DFT results

Li2Ge(OH)6 (space group P-3), scheme: MBD-FI, parts: layers by HSE06+TS (on r²SCAN+rVV10's structures) (remark: unreliable with an alkali metal) -> exfoliation energy in HSE06+TS 78.1 meV/Å²
Ag37Bi2 (space group P-3) by r2SCAN meta-GGA -> shear modulus 23 GPa, Young's modulus 64 GPa
HgI2 (mercuric iodide) (space group Ibam) by HSE06+D3 -> calculated band gap 2.15 eV [experiment: HgI2 (phase not stated): band gap 2.13 eV (single crystal, red crystal)]
Lu4Pd2N (space group Fd-3m) by r2SCAN meta-GGA -> formation energy -1.09 eV/atom
Co2N3W (space group Cm) by r2SCAN meta-GGA -> magnetic moment 0.00 μB/atom
Hf5N2Zr2 (space group C2/m) by r2SCAN meta-GGA -> magnetic moment 0.00 μB/atom
CsAlTeS (space group Cc) by r²SCAN+rVV10 -> formation energy -1.26 eV/atom
Mo3N3Ti (space group Pm-3m) by a learned potential, on a structure that the potential relaxed and DFT didn't -> volume by a learned potential, on a structure that it relaxed and DFT didn't 10.65 Å³ per atom, formation energy by a learned potential, on a structure that it relaxed and DFT didn't -0.724 eV per atom, energy above rivals by a learned potential, on a structure that it relaxed and DFT didn't 50 meV per atom
rocksaline MgMoN2, (10-10) slab by r²SCAN+rVV10 -> ionization potential 3.43 eV
CsGa2Te2Y2 (space group P-3m1) by r²SCAN+rVV10 -> magnetic moment 0.00 μB/atom
B3TaTi (space group Cmcm), (170) slab by r2SCAN meta-GGA -> surface energy 3.32 J/m2
CaO3Sr2 (space group P-3m1) by HSE06 hybrid DFT -> calculated band gap 4.86 eV